monoclinic HfO2(-111) hydroxylated to 2.3 OH/nm² at terminal sites and 2.3 OH/nm² at bridging sites, tetrakis(dimethylamido)hafnium adsorbed on a full inhibitor layer of (dimethylamino)trimethylsilane (bound by SiMe3(NMe2) + H* → SiC3H9* + C2H7N; 3.1 per nm²), 1.31 nm² supercell by transition-state theory on ωB97M-V//r²SCAN+rVV10 (remark: not checked against measurements; with estimated vibrations) -> log10[k_des,mol (s⁻¹)] at 150 °C 11.3, log10[k_des,mol (s⁻¹)] at 250 °C 12.8
bare Ru(0001), tris(dimethylamino)silane adsorbed on a full inhibitor layer of butanethiol (bound by BuSH → C4H9S* + ½ H2; 5.7 per nm²), less one molecule per cell,, 1.57 nm² cell by transition-state theory on optB88-vdW//r²SCAN+rVV10 (remark: not checked against measurements; with estimated vibrations) -> log10[k_des,mol (s⁻¹)] at 150 °C 9.9, log10[k_des,mol (s⁻¹)] at 250 °C 11.5, log10[k_des,mol (s⁻¹)] at 350 °C 12.6
bare Cu(100) surface, tetrakis(dimethylamido)hafnium adsorbed on a full inhibitor layer of butanethiol (bound by BuSH → C4H9S* + ½ H2; 5.9 per nm²), less one molecule per cell,, 1.01 nm² supercell by transition-state theory on optB88-vdW//r²SCAN+rVV10 (remark: not checked against measurements; the reference layer relaxed to a lower form; with estimated vibrations) -> log10[k_des,mol (s⁻¹)] at 150 °C 9.2, log10[k_des,mol (s⁻¹)] at 250 °C 11.1, log10[k_des,mol (s⁻¹)] at 350 °C 12.4
OH-terminated amorphous TiO2 (4.1 OH per nm²) carrying O-Ru(C5H5)(CO)2* formed via O-H* + RuCpEt(CO)2 → O-Ru(C5H5)(CO)2* + C2H6, H2 adsorbed, 1.46 nm² supercell by transition-state theory on r²SCAN+rVV10 (remark: not checked against measurements; one patch of a glass that a learned potential made) -> log10[k_des,mol (s⁻¹)] at 450 °C 13.2
amorphous SiO2 with 4.1 OH per nm², MoO2Cl2 adsorbed on a full inhibitor layer of phenol (bound by phenol + OH* → C6H5O* + H2O; 4.1 per nm²), less one molecule per cell,, 1.45 nm² cell by transition-state theory on optB88-vdW//r²SCAN+rVV10 (remark: not checked against measurements; one patch of a glass that a learned potential made; the slab has a lower form; with estimated vibrations) -> log10[k_des,mol (s⁻¹)] at 250 °C 11.5, log10[k_des,mol (s⁻¹)] at 400 °C 12.6
W native oxide, modeled as a-WO3 with 4.1 OH/nm², MoCl5 adsorbed on a full inhibitor layer of 3-hexyne (bound by hexyne + H* → C6H11*; 2.7 per nm²), less one molecule per cell,, 1.46 nm² supercell by transition-state theory on rev-vdW-DF2//r²SCAN+rVV10 (remark: not checked against measurements; one patch of a glass that a learned potential made; with estimated vibrations) -> log10[k_des,mol (s⁻¹)] at 250 °C 12.2
H-terminated Si0.5Ge0.5(100)-(2×1) (one H per dimer atom), tricarbonyl(2,3-dimethylbutadiene)ruthenium adsorbed, 1.22 nm² supercell by transition-state theory on ωB97M-V//r²SCAN+rVV10 (remark: not checked against measurements; one random arrangement of the alloy) -> log10[k_des,mol (s⁻¹)] at 150 °C 10.8, log10[k_des,mol (s⁻¹)] at 250 °C 12.2, log10[k_des,mol (s⁻¹)] at 350 °C 13.1
bare cubic TaN(100), distorted, tetrakis(dimethylamido)hafnium adsorbed on a full inhibitor layer of bis(dimethylamino)dimethylsilane (bound by SiMe2(NMe2)2 → SiC4H12N* + C2H6N*; 1.3 per nm²), 1.54 nm² supercell by transition-state theory on rev-vdW-DF2//r²SCAN+rVV10 (remark: not checked against measurements; its electronic state is in doubt; the ideal slab's distortion is peculiar to this cell; with estimated vibrations) -> log10[k_des,mol (s⁻¹)] at 150 °C 11.7
OH-terminated amorphous Al2O3 (7.2 OH nm⁻²), WOCl4 adsorbed on a full inhibitor layer of aniline (bound by aniline + OH* → C6H6N* + H2O; 4.5 per nm²), 1.11 nm² supercell by transition-state theory on HSE06-D3(BJ)//r²SCAN+rVV10 (remark: not checked against measurements; its electronic state is in doubt; one patch of a glass that a learned potential made; the slab has a lower form; with estimated vibrations) -> log10[k_des,mol (s⁻¹)] at 250 °C 12.8
Si(100)-(2×1), with one H on each dimer atom, carrying the product of Ru(chd)(CO)3 → Ru(chd)(CO)2* + CO, H2 adsorbed, 1.18 nm² supercell by transition-state theory on ωB97M-V//r²SCAN+rVV10 (remark: not checked against measurements) -> log10[k_des,mol (s⁻¹)] at 150 °C 12.5, log10[k_des,mol (s⁻¹)] at 250 °C 12.5, log10[k_des,mol (s⁻¹)] at 350 °C 12.5, log10[k_des,mol (s⁻¹)] at 450 °C 12.4
bare W(110) surface, HfI4 adsorbed on a full inhibitor layer of pyridine (bound by pyridine → C5H4N* + ½ H2; 4.7 per nm²), less one molecule per cell,, 1.48 nm² supercell by transition-state theory on optB88-vdW//r²SCAN+rVV10 (remark: not checked against measurements; it binds more strongly between the inhibitors; with estimated vibrations) -> log10[k_des,mol (s⁻¹)] at 250 °C 9.6, log10[k_des,mol (s⁻¹)] at 350 °C 11.1
bare Co(0001), H2 adsorbed on a full inhibitor layer of 3-hexyne (bound by hexyne → C6H9* + ½ H2; 3.4 per nm²), 1.47 nm² cell by transition-state theory on rev-vdW-DF2//r²SCAN+rVV10 (remark: r2SCAN+rVV10 missed its lab check on layers' densities and losses) -> log10[k_des,mol (s⁻¹)] at 150 °C 12.3, log10[k_des,mol (s⁻¹)] at 250 °C 12.2, log10[k_des,mol (s⁻¹)] at 350 °C 12.2, log10[k_des,mol (s⁻¹)] at 450 °C 12.1
O-Mo(NtBu)2(NMe2)* on amorphous Ta2O5 (4.7 OH nm⁻²) formed from (tBuN)2(NMe2)2Mo and O-H* by HNMe2 elimination, H2 adsorbed, 1.27 nm² supercell by transition-state theory on rev-vdW-DF2//r²SCAN+rVV10 (remark: not checked against measurements; one patch of a glass that a learned potential made; the reference surface relaxed to a lower form; the slab has a lower form) -> log10[k_des,mol (s⁻¹)] at 350 °C 13.0, log10[k_des,mol (s⁻¹)] at 450 °C 13.0
4H-SiC(0001), with one H on each top Si atom, tetrakis(ethylmethylamido)hafnium adsorbed, 1.56 nm² cell by transition-state theory on ωB97M-V//r²SCAN+rVV10 (remark: not checked against measurements; on the hexagonally stacked one of this polytype's two terraces) -> log10[k_des,mol (s⁻¹)] at 150 °C 10.5, log10[k_des,mol (s⁻¹)] at 250 °C 12.1
clean TiN(100), bis(ethylcyclopentadienyl)ruthenium adsorbed on a full inhibitor layer of 2,2,6,6-tetramethyl-3,5-heptanedione (enol) (bound by Hthd → C11H19O2* + ½ H2; 1.7 per nm²), 1.78 nm² supercell by transition-state theory on rev-vdW-DF2//r²SCAN+rVV10 (remark: not checked against measurements; its electronic state is in doubt; with estimated vibrations) -> log10[k_des,mol (s⁻¹)] at 150 °C 12.2
AlN(0001), with NH2 on three in four of the top Al atoms and NH3 on the rest, carrying the product of N-H* + Ru(dmpd)2 → N-Ru(dmpd)* + Hdmpd, H2 adsorbed, 1.00 nm² supercell by transition-state theory on HSE06-D3(BJ)//r²SCAN+rVV10 (remark: not checked against measurements; the polar slab has an unscreened field; the precursor's own reaction is doubtful; the reference surface relaxed to a lower form) -> log10[k_des,mol (s⁻¹)] at 150 °C 11.8, log10[k_des,mol (s⁻¹)] at 250 °C 11.8, log10[k_des,mol (s⁻¹)] at 350 °C 11.8, log10[k_des,mol (s⁻¹)] at 450 °C 11.8
amorphous MoO3 slab with a surface OH density of 4.1 per nm², modeling the native oxide on molybdenum, H2 adsorbed on a full inhibitor layer of butanethiol (bound by BuSH + OH* → C4H9S* + H2O; 4.1 per nm²), 1.46 nm² supercell by transition-state theory on HSE06-D3(BJ)//r²SCAN+rVV10 (remark: r2SCAN+rVV10 missed its lab check on layers' densities and losses; one patch of a glass that a learned potential made) -> log10[k_des,mol (s⁻¹)] at 250 °C 13.0, log10[k_des,mol (s⁻¹)] at 350 °C 12.9, log10[k_des,mol (s⁻¹)] at 450 °C 12.9
bare C54-TiSi2(001), H2O adsorbed on a full inhibitor layer of 3-hexyne (bound by hexyne → C6H9* + H*; 2.6 per nm²), 1.57 nm² cell by transition-state theory on r²SCAN+rVV10 (remark: this method missed its lab check on layers' densities and losses; the slab has a lower form) -> log10[k_des,mol (s⁻¹)] at 150 °C 12.7
bare Mo(110) surface, Mo(CO)6 adsorbed on a full inhibitor layer of acetic acid (bound by AcOH → C2H3O* + O* + ½ H2; 3.9 per nm²), 1.54 nm² supercell by transition-state theory on rev-vdW-DF2//r²SCAN+rVV10 (remark: not checked against measurements; with estimated vibrations) -> log10[k_des,mol (s⁻¹)] at 150 °C 12.4
a-Si2N2O (NH2: 1.7 nm⁻², OH: 3.4 nm⁻², NH: 3.4 nm⁻²), tetrakis(dimethylamido)hafnium adsorbed on a full inhibitor layer of (dimethylamino)trimethylsilane (bound by SiMe3(NMe2) + H* → SiC3H9* + C2H7N; 2.5 per nm²), 1.18 nm² supercell by transition-state theory on HSE06-D3(BJ)//r²SCAN+rVV10 (remark: not checked against measurements; one patch of a glass that a learned potential made; the slab has a lower form; with estimated vibrations) -> log10[k_des,mol (s⁻¹)] at 150 °C 12.0
amorphous Si3N4 with 4.3 NH2 and 4.3 NH per nm², carrying the product of RuCpEt(CO)2 → RuC9H10O2* (with new covalent bonds), H2 adsorbed, 1.16 nm² supercell by transition-state theory on optB88-vdW//r²SCAN+rVV10 (remark: not checked against measurements; one patch of a glass that a learned potential made; the reference surface relaxed to a lower form; the slab has a lower form) -> log10[k_des,mol (s⁻¹)] at 150 °C 12.7, log10[k_des,mol (s⁻¹)] at 250 °C 12.7, log10[k_des,mol (s⁻¹)] at 350 °C 12.8, log10[k_des,mol (s⁻¹)] at 450 °C 12.8
H-terminated Ge(100)-(2×1), one H per surface dimer atom, (tert-butyl)phosphine adsorbed, 1.28 nm² supercell by transition-state theory on HSE06-D3(BJ)//r²SCAN+rVV10 (remark: not checked against measurements) -> log10[k_des,mol (s⁻¹)] at 150 °C 11.8, log10[k_des,mol (s⁻¹)] at 250 °C 12.6
native oxide of Co metal (wurtzite CoO(0001) model, 5.7 bridging OH groups per nm²), tetrakis(dimethylamido)hafnium adsorbed on a full inhibitor layer of ethanol (bound by EtOH + OH* → C2H5O* + H2O; 5.7 per nm²), less one molecule per cell,, 1.40 nm² supercell by transition-state theory on HSE06-D3(BJ)//r²SCAN+rVV10 (remark: not checked against measurements; with estimated vibrations) -> log10[k_des,mol (s⁻¹)] at 150 °C 11.8